Calculated properties

- Sr<sub>3</sub>Sn<sub>2</sub>O<sub>7</sub> (space group Cmmm, no. 65), at the lattice parameters of Ba<sub>3</sub>Sn<sub>2</sub>O<sub>7</sub>: DFT (r2SCAN) (remark: without LO-TO splitting) top zone-centre optical mode 713 cm-1
- YAu2Ge2 (space group I4/mmm), at 6 GPa: DFT (r2SCAN) (remark: without LO-TO splitting) top zone-centre optical mode 316 cm-1
- PtAg3 (space group Pm-3m), +3% uniaxial strain along [111], other dimensions held: hybrid DFT (HSE06) (remark: doubtful: differences from other cells or methods may come from unequal k-meshes, smearings or other settings; without LO-TO splitting) top zone-centre optical mode 164 cm-1
- TiFe<sub>2</sub>Sn (space group Fm-3m, no. 225), at the lattice parameters of TiRu<sub>2</sub>Sn: DFT (r2SCAN) (remark: doubtful; without LO-TO splitting) top zone-centre optical mode 226 cm-1
- In3AlN2As2 (space group C2): DFT (r2SCAN) (remark: without LO-TO splitting) top zone-centre optical mode 650 cm-1
- Ba<sub>2</sub>SrWO<sub>6</sub> (space group Fm-3m, no. 225): PET-OMat-S (machine-learned potential) (remark: without LO-TO splitting) top zone-centre optical mode 807 cm-1
- TiNbSi<sub>2</sub>As<sub>2</sub> (space group P4mm, no. 99): DFT (PBEsol) (remark: without LO-TO splitting) top zone-centre optical mode 425 cm-1
- Ti4Si3Ge (space group C2/m): DFT (PBEsol) (remark: without LO-TO splitting) top zone-centre optical mode 359 cm-1
- MgZnTe2 (space group I-42d): PET-OMAD-S (machine-learned potential) (remark: without LO-TO splitting) top zone-centre optical mode 254 cm-1
- ZnScAsSe (space group R3m, no. 160): hybrid DFT (HSE06) (remark: without LO-TO splitting) top zone-centre optical mode 273 cm-1
- RhNi<sub>3</sub>Zn<sub>4</sub> (space group P4/mmm, no. 123): PET-OMat-S (machine-learned potential) (remark: without LO-TO splitting) top zone-centre optical mode 262 cm-1
- TiNbTa4 (space group F-43m): hybrid DFT (HSE06) (remark: without LO-TO splitting) top zone-centre optical mode 262 cm-1